Simulation summary

Crystal & Symmetry & System & Functional & Remark & Result & experiment \\
\hline
orthorhombic yttrium iron oxide YFe$_{2}$O$_{5}$ & Pbam & - & r2SCANh & - & formation energy -2.37 eV/atom & - \\
trigonal hafnium thallium aluminum nitride Hf$_{8}$Tl$_{2}$Al$_{2}$N$_{5}$ & P-3m1 & - & DFT-PBEsol & - & mean atomic volume 15.4 Å^3/atom & - \\
tetragonal Sr$_{2}$Pb$_{2}$TeSe$_{3}$ & I4/mmm & - & r2SCAN+rVV10 & - & mean atomic volume 31.2 Å^3/atom & - \\
monoclinic sodium iron aluminum oxide Na$_{2}$FeAlO$_{4}$ & Pc & - & r2SCAN+U & - & mean atomic volume 13.0 Å^3/atom & - \\
triclinic lithium molybdenum selenide Li$_{2}$Mo$_{2}$Se$_{3}$ & P-1 & (100) surface & DFT (r2SCAN) & - & surface energy σ 0.33 J/m² & - \\
monoclinic Ba$_{3}$(O$_{2}$)$_{4}$ & P2$_{1}$/m & - & DFT (r2SCAN) & - & bulk modulus B 36 GPa & - \\
KLi2NbS4 & I-42m & - & hybrid DFT (HSE06) & - & calculated band gap 3.07 eV & - \\
rhombohedral sodium dysprosium oxide NaDyO$_{2}$ & R-3m & - & r2SCAN+rVV10 & - & m$_{e}$* 0.63 m₀ & - \\
α-NbPt$_{3}$ & - & - & DFT (r2SCAN) & - & formation energy -0.72 eV/atom & - \\
rhombohedral aluminum telluride Al$_{7}$Te$_{10}$ & R32 & - & r2SCAN+rVV10 & - & formation energy -0.52 eV/atom & - \\
hexagonal Ti$_{4}$C$_{3}$Te & P6$_{3}$/mmc & - & DFT (r2SCAN) & - & calculated band gap 0.00 eV & - \\
CaLuAl3O7 & P-1 & - & hybrid DFT (HSE06) & - & magnetic moment 0.00 μ_B/atom & - \\
MgScZrN3 & P3112 & - & DFT (r2SCAN) & - & magnetic moment 0.00 μ_B/atom & - \\
hexagonal titanium niobium sulfide TiNb$_{2}$S$_{6}$ & P6$_{3}$/mcm & - & r2SCAN+rVV10 & the magnetic order is undecided & magnetic moment 0.00 μ_B/atom & - \\
triclinic CsSn$_{15}$Te$_{15}$F & P1 & - & r2SCAN+rVV10 & - & crystal density 6.14 g/cm^3; cohesive energy 3.27 eV/atom & - \\
tetragonal Sr$_{3}$AlHO$_{4}$ & I4/mcm & - & r2SCAN+rVV10 & - & magnetic moment 0.00 μ_B/atom & - \\
Sc2Pt3Bi & P4/mmm & - & DFT (r2SCAN) & - & crystal density 12.81 g/cm^3; cohesive energy 5.53 eV/atom; density of states at the Fermi energy 0.313 per eV per atom & - \\
monoclinic Sr2CoWO6 & - & - & r2SCAN+U & - & bulk modulus B 149 GPa & - \\
monoclinic KBa$_{14}$GdSc$_{16}$O$_{40}$ & Pm & (20-1) surface & DFT (r2SCAN) & - & surface energy σ 0.86 J/m² & - \\
orthorhombic PaOI$_{3}$ & Pnma & (101) surface & r2SCAN+rVV10 & - & surface energy σ 0.10 J/m² & - \\
monoclinic CsSbSe$_{2}$ & C2/c & - & DFT (r2SCAN) & - & crystal density 4.11 g/cm^3; formation energy ΔE$_{cp}$ relative to the most competing phases 15 meV per atom; cohesive energy 2.90 eV/atom & CsSbSe2 (P21/c): density = 4.92 g/cm³ (direct density measurement) \\
MgTa2B6 & P6/mmm & - & DFT (r2SCAN) & - & modulus of rigidity 190 GPa; elastic modulus 448 GPa & - \\
Sn4Ir3O14 & Cmmm & - & DFT (r2SCAN) & - & mean atomic volume 11.4 Å^3/atom & - \\
monoclinic Zn$_{2}$As$_{2}$O$_{7}$ & P2$_{1}$/c & - & DFT (r2SCAN) & - & bulk modulus B 85 GPa & - \\
cubic Li$_{4}$Al$_{4}$AsSe$_{6}$Br & F-43m & - & hybrid DFT (HSE06) & - & calculated band gap 3.30 eV & - \\
triclinic Be$_{8}$Hg$_{2}$Po$_{7}$Te$_{3}$ & P1 & - & DFT (r2SCAN) & - & mean atomic volume 26.6 Å^3/atom & - \\
N2RaTi & I-42d, No. 122 & (101) surface & r2SCAN+rVV10 & about 0.7 eV more on a face of like energy; the crystal distorts in a learned potential & semilocal EA -0.09 eV; IE (semilocal DFT) 2.02 eV & - \\
hexagonal Ca-Ir-Ga compound Ca$_{2}$IrGa$_{3}$ & P6$_{3}$/mmc & (10-10) surface & DFT (r2SCAN) & on (10−10), next to Ca and Ga & dissociative chemisorption energy of CH$_{4}$ with fragments on neighbouring sites at the r²SCAN level -0.30 eV & - \\
La2GeSe & I41/amd & elements: metals & DFT (r2SCAN) & - & energy cost of the most favourable interchange of two atoms of different species 8.19 eV & - \\
NaLaMgTeO6 & Pc & - & DFT (r2SCAN) & - & mean atomic volume 12.0 Å^3/atom & - \\
Pa3Zr2N5 & R-3m & (10-110) surface & DFT (r2SCAN) & - & adsorption energy of the undissociated N$_{2}$ molecule with the r²SCAN meta-GGA -1.41 eV & - \\
Ba2BiSbO6 & C2/m & - & the study of doping limits (r2SCAN, against HSE06's band edges) & - & p-type doping limit relative to the valence band maximum 0.08 eV; n-type dopability limit below the conduction-band minimum (CBM) 0.94 eV & - \\